crystal & case & functional & remark & result \\
\hline
glassy Hf$_2$Si$_2$O$_5$N$_2$ & reaction Hf-O + NH3 → Hf-NH2 + H-O of one molecule with one Hf-O bond, at one 2.03 Å bond picked as typical, with the attacked Hf bonded to 5 O and 1 N, and the leaving O to 1 Si and 2 Hf at angles of 84° and 131° to the bond, with the molecule beside it, before it reacts & r2SCAN+rVV10 & a learned potential made the glass; other bonds change too & d(Hf–O) between the attacked and leaving atoms 2.06 Å; d(Hf–N) between the attacked atom and the N from the molecule 3.16 Å; d(N_molecule–H_transferred) 1.02 Å; O(leaving)–H(transferred) distance 1.87 Å \\
glassy HfAl$_2$O$_5$ & reaction Hf-O + HCl → Hf-Cl + H-O of one molecule with one Hf-O bond, at one 3.89 Å bond picked for a low transition state and for a low product, with the attacked Hf bonded to 6 O, and the leaving O to 1 Al and 2 Hf at angles of 64°, 67° and 134° to the bond, in the product & r2SCAN+rVV10 & a learned potential made the glass; other bonds change too; the molecule falls apart with no barrier; the attacked bond doesn't fully break & d(Hf–O) between the attacked and leaving atoms 3.96 Å; d(Hf–Cl) between the attacked atom and the Cl from the molecule 2.64 Å; d(Cl_molecule–H_transferred) 1.85 Å; O(leaving)–H(transferred) distance 0.99 Å \\